Computed values

* CoAg5 (space group No. 123): vdW-DF-C09 magnetic moment per atom 0.29 Bohr magnetons per atom
* ZnVF6 (space group P312), on the lattice of ZnNbF6: r2SCAN magnetic moment per atom 0.12 Bohr magnetons per atom
* Ba2ZrMnO6 (space group No. 225): r²SCAN+rVV10 (remark: not the ground state) magnetic moment per atom 0.30 Bohr magnetons per atom
* Fe2Si (diiron silicide) (space group No. 164), +0.75% shear deformation between [0001] and [11-20]: PBEsol magnetic moment per atom 0.67 Bohr magnetons per atom
* LiSrCuF6 (space group No. 149), +0.75% axial strain in the [1-100] direction: r2SCAN magnetic moment per atom 0.22 Bohr magnetons per atom
* Mn5Pb (space group Cmmm): optB86b-vdW magnetic moment per atom 0.54 Bohr magnetons per atom
* MnMoS4 (manganese tetrathiomolybdate) (space group No. 10): rev-vdW-DF2+SOC magnetic moment per atom 0.47 Bohr magnetons per atom
* Ir3WO8 (space group No. 71): HSE06 magnetic moment per atom 0.08 Bohr magnetons per atom
* Ba2SrNiO4 (space group No. 15): r²SCAN+rVV10 magnetic moment per atom 0.25 Bohr magnetons per atom
* PbMoF6 (space group No. 166), at the lattice parameters of BaMoF6: r2SCAN magnetic moment per atom 0.25 Bohr magnetons per atom
* B2 NiMn (space group No. 221), +1.5% axial strain in the [111] direction: r²SCAN-L magnetic moment per atom 2.26 Bohr magnetons per atom
* PtCo3Ge2 (space group No. 99): rev-vdW-DF2 magnetic moment per atom 0.43 Bohr magnetons per atom
* CaNi4O8 (space group No. 166), biaxially strained by +1.5% in the (0001) plane: optB86b-vdW+U magnetic moment per atom 0.15 Bohr magnetons per atom
* Mn2CoZn (space group P4mm), +1.5% biaxial strain in the (100) plane: r2SCAN magnetic moment per atom 2.22 Bohr magnetons per atom
* CdV2Te4 (space group No. 12): PBEsol magnetic moment per atom 0.57 Bohr magnetons per atom
* ordered CsNa0.5Li0.5MnTe2 (space group No. 21): r²SCAN+rVV10 (remark: not the ground state) magnetic moment per atom 1.00 Bohr magnetons per atom